Calculated properties

LAK on r2SCAN geometries predicts that an O atom (bonded to 1 Ga and 3 Zn at 1.86 to 2.14 Å) in gallium zinc oxide (amorphous, 1 Ga per 5 Zn) (defect-free, melt-quenched sample 6) (remark: such values missed their lab check; a learned potential made the glass) has a quadrupole coupling C_Q of ¹⁷O of -1.50 MHz. r2SCAN+rVV10 predicts that rutile TiO2 with 1 Dy for Ti and 1 F for O in 16 formula units (lowest arrangement found, stress-free, space group Cm) (remark: not checked against measurements; the rutile cell can't hold a distortion that may lower it; 4f levels left out) has a share of O in the valence band edge of 0.98, a share of Ti in the conduction band edge of 0.95 and a share of O in the conduction band edge of 0.05. RPBE on r2SCAN geometries predicts that tin diffusion via vacancies in iridium dioxide (IrO2) [P42/mnm] (replacing iridium, with an iridium-site vacancy as its partner) (remark: not checked against measurements; a structure wasn't relaxed in its final electronic state) has a solute-vacancy binding energy (positive if they attract) of 0.02 eV. LAK on r2SCAN geometries gives an O atom (bonded to 1 In and 3 Ga at 1.89 to 2.43 Å) in indium gallium oxide (amorphous, 1 In per 1 Ga) (defect-free, melt-quenched sample 5) (remark: such values missed their lab check; a learned potential made the glass) a quadrupole coupling C_Q of ¹⁷O of -2.50 MHz. rev-vdW-DF2 gives the elementary step CH2OH* → CH2* + OH* over Mo/Si-terminated MoSi2(110) (tetragonal phase) (remark: this method missed its lab check) an activation barrier from the adsorbed reactant of 0.42 eV. hybrid DFT (HSE06) gives a hafnium-for-aluminum substitution next to an aluminum vacancy defect (Hf_Al–Vac_Al) in theta-aluminium oxide [C2/m] (global-minimum configuration found for each charge state) (remark: its two charges lie on unlike sites or axes; not checked against measurements) a transition level above valence band (-1/-2) of 2.02 eV, a pressure coefficient of the transition level's height above the valence band (-1/-2) of -18 meV/GPa and a pressure coefficient of the transition level's depth below the conduction band (-1/-2) of 63 meV/GPa. rev-vdW-DF2//r2SCAN+rVV10 predicts that the reaction 1/2 O2(g) → O(surface) on Ir(100) + 27.2 O/nm² (adsorbed on the bare surface) (A = 1.18 nm² per surface cell) (remark: r2SCAN+rVV10 missed its lab check; a rebuilt layer, which a real surface needn't reach) has a mean reaction energy (from zero up to this coverage) of -1.33 eV and a mean reaction energy (from 20.4 per nm² up to this coverage) of -1.31 eV. r2SCAN+rVV10 predicts that one H2O molecule in amorphous GeSe (at one cell's lowest site, centred 2.83 Å from the nearest atom of the undisturbed glass, closest contact H to Se 2.36 Å, at rest) (remark: a learned potential made the glass) has a Bader charge of the molecule of -0.03 e, a longest bond length in the molecule of 0.982 Å, a largest displacement of an atom of the glass of 0.27 Å and a strain energy of the glass of 0.12 eV. DFT (r2SCAN) gives GaSb (F-43m) with S replacing 3.12% of the Sb atoms (5.5×10²⁰ cm⁻³) (dopants: neutral and periodic, lattice: undoped r2SCAN+rVV10, site symmetry: -43m) (remark: not checked against measurements) a mean nearest-neighbor distance of S of 2.523 Å, a displacement of S from the lattice site of 0.00 Å and a mean nearest-neighbor distance of the replaced atom in the undoped host of 2.643 Å. r2SCAN on HSE06 geometries gives a fluorine-for-oxygen substitution next to a fluorine-for-oxygen substitution (F_O–F_O) in zirconium orthosilicate (ZrSiO4) [I41/amd] (charge +1, spin 1/2, about C2 symmetry, nucleus: O with 1 Si at 1.61 Å and 2 Zr at 2.14 to 2.20 Å, 2.14 Å from the atom with the most spin, mean of 2 alike) (remark: this charge is never the stable one; in a test radical the isotropic part was over 25% off the all-electron value) an isotropic ¹⁷O hyperfine coupling a of 1.70 MHz and an axial ¹⁷O hyperfine coupling b (A∥ = a + 2b) of -2.55 MHz. r2SCAN+rVV10 predicts that dicobalt hexacarbonyl tert-butylacetylene adsorbed on hydroxylated β-Ga2O3(010), with 5.8 terminal OH and 5.8 bridging OH per nm² (intact molecule, surface coverage 0.73 nm^-2) has a shortest nonbonded distance from adsorbate O to surface Ga of 2.66 Å, a largest change in Co-C bond length on adsorption of -0.030 Å and a largest change in C-O bond length on adsorption of 0.011 Å. PBE0-D3(BJ)//ωB97X-D3(BJ) predicts that the gas-phase dissociative ionization e⁻ + LaCp2Br → LaCp2 + Br⁺ + 2 e⁻ (remark: not checked against measurements) has a thermochemical threshold energy at 0 K of 16.46 eV.